Computed values

- Mg2Cd2HgS5 [Cm]: MACE-MPA-0 (machine-learned potential) lowest q = 0 optical phonon frequency ν_opt (minus sign if imaginary) 31.41 cm^-1
- Sn2In3PtY3 [P-62m, No. 189], (10-10) surface plane, 13.0 Å slab: rev-vdW-DF2 WF 3.70 eV
- HfPd2In [P4/mmm], Pb substituting for In, under +1.6% of biaxial strain in the (001) plane (on the ordered crystal's own axes), 1 in 8: optPBE-vdW near-Fermi-level density of states (DOS, window half-width ≈ 0.4 eV) 0.514 states/eV per atom
- Ca2AgGa6Sn [P-4m2], neutral Ag-on-Ca antisite, 30-atom cell: DFT (PBEsol) near-Fermi-level density of states (DOS, window half-width ≈ 0.4 eV) 0.266 states/eV per atom
- natisite-type TiNa2GeO5, neutral H interstitial (H(i)), 36-atom host supercell: mTASK total magnetic moment per cell 1 μ_B
- zircon (ZrSiO4), H-on-O substitution (H(O)), 1/24 substitution: rVV10 total magnetic moment per cell 1 μ_B, maximum atom-resolved spin moment 0.304 μ_B
- Pd6SrSi4 [P-6m2, No. 187], neutral Si-on-Pd antisite defect (Si(Pd)) (11-fold site), 33-atom cell, μi = μi(pure element): DFT (PBEsol) energy of formation 2.21 eV
- AlGa2B5N8 [Pm, No. 6], neutral Li interstitial (Li(i)), 32-atom host supercell: B3PW91 calculated largest gap near EF 2.662 eV, calculated electronic gap between occupied and empty levels 1.864 eV, total magnetic moment per cell 1 μ_B, maximum atom-resolved spin moment 0.092 μ_B
- osbornite (TiN): PBEsol+DMFT largest long-lived d-shell local moment in the paramagnetic state 0.110 μ_B, instantaneous d-shell moment (maximum over sites) 1.426 μ_B
- Al3Zn4AuLa2 [P-4m2, No. 115], neutral La-on-Al antisite defect (La(Al)) (4-fold site), 30-atom cell, μi = μi(pure element): r2SCAN meta-GGA energy of formation 0.95 eV
- WMoNb2Se8 [Pm, No. 6]: MS2 (remark: doubtful: it includes the strain energy of another functional's geometry) formation enthalpy -0.73 eV/atom
- Co5RuTa2 [Cmmm, No. 65], W-on-Ta substitution (W(Ta)), 1/8 substitution: MACE-MPA-0 (machine-learned potential) energy of substitution 0.63 eV
- ZrNiSi [Imm2], Nb substituting for Zr (site 1 of 2), 1 in 8: DFT (PBEsol) near-Fermi-level density of states (DOS, window half-width ≈ 0.4 eV) 0.565 states/eV per atom
- Rb2N3I [P4/mbm], (100) surface, 15.5 Å film: HSE06 hybrid DFT surface energy γ 0.14 J/m²
- HfSrO3 [Cmcm, No. 63], Ag-on-Sr substitution (Ag(Sr)) (4-fold site), 1/8 substitution: HSE06 hybrid DFT lattice constant a 8.140 angstrom, unit-cell parameter b 8.177 angstrom, unit-cell edge length c 8.148 angstrom, average bond length at the dopant site (4 nearest neighbors) 2.414 angstrom, volume change per atom -0.881 %
- CoSi [Pnma], (100) surface, 7.9 Å film: DFT-LDA near-Fermi-level density of states (DOS, window half-width ≈ 0.2 eV) 0.950 states/eV per atom, spin polarization near the Fermi level -6.36 %, maximum atom-resolved spin moment 0.450 μ_B
- Ag3Cu3Ti4 [Amm2, No. 38]: HISS (remark: not the ground state) calculated band-gap energy 0.00 eV
- Ga2CoMn [I4/mmm, No. 139]: PBEsol+DMFT largest long-lived d-shell local moment in the paramagnetic state 2.603 μ_B, instantaneous d-shell moment (maximum over sites) 2.954 μ_B
- AgScAs2 [P4/nmm, No. 129], (100) surface plane, 9.6 Å slab: r2SCAN+SOC near-Fermi-level density of states (DOS, window half-width ≈ 0.2 eV) 0.285 states/eV per atom
- Nb2IrPd [P4/mmm], (110) surface, 4.0 Å film: r2SCAN+rVV10 calculated band-gap energy 0.00 eV
- Ga4N2PAs [Cm], (010) surface, 5.3 Å film: DFT-LDA (remark: doubtful: it includes the strain energy of another functional's geometry) surface energy γ 0.69 J/m²
- InNi2Sc [Fm-3m, No. 225], Ta-on-Sc substitution (Ta(Sc)), 1/8 substitution: DFT-LDA near-Fermi-level density of states (DOS, window half-width ≈ 0.4 eV) 0.677 states/eV per atom
- Y2IrGe [P21/m]: PET-OMAD-S (machine-learned potential) volume 21.7 A^3/atom
- zincblende GaSb, S-on-Sb substitution (S(Sb)), 1/16 substitution: DFT (PBEsol) calculated electronic gap between occupied and empty levels 0.000 eV
- BiSrSe2F [P4/nmm, No. 129], two-dimensional (2D) nanosheet, 1L: r2SCAN+D3(BJ) hole eff. mass (directional harmonic avg.) 0.101 mₑ
- IrRhCoNi [R3m], (11-20) surface, 5.3 Å film: r2SCAN meta-GGA total magnetic moment per atom 1.16 μB per atom
- Cd2HgSe3 [P21], neutral Hg vacancy, 24-atom cell, from the pure elements: HSE06 hybrid DFT (remark: doubtful: it includes the strain energy of another functional's geometry) energy of formation 3.37 eV
- Bi6O8ICl [I4/mmm]: r2SCAN meta-GGA electron effective mass m* 0.28 mₑ
- B2 FeSi: vdW-DF2 near-Fermi-level density of states (DOS, window half-width ≈ 0.4 eV) 0.459 states/eV per atom
- RhCo [I41/amd], (110) surface, 9.0 Å film: HSE06 hybrid DFT WF 4.38 eV
- GaSn2CuO4 [C2/m, No. 12], (100) surface plane, 5.6 Å slab: HSE06 hybrid DFT electron affinity (EA) 2.26 eV
- AlZnFeMn [Pmmm, No. 47]: PBEsol+SOC near-Fermi-level density of states (DOS, window half-width ≈ 0.4 eV) 0.646 states/eV per atom, maximum atom-resolved spin moment 2.752 μ_B, maximum absolute local orbital moment 0.059 μ_B